Calculated properties

lanthanum silver antimonide (LaAgSb2) in P4/nmm was studied in PBE+SOC (remark: doubtful), where its density of states within about 0.2 eV of the Fermi level equals 0.261 states/eV per atom.
Within GFN1-xTB (tight binding), In4P3Sb in P-43m is found to have a Vickers hardness (empirical estimate) of 2.358 GPa, a longitudinal speed of sound in a polycrystal of 4.096 km/s, a transverse speed of sound in a polycrystal of 1.775 km/s and an elastic Debye temperature of 196.1 K.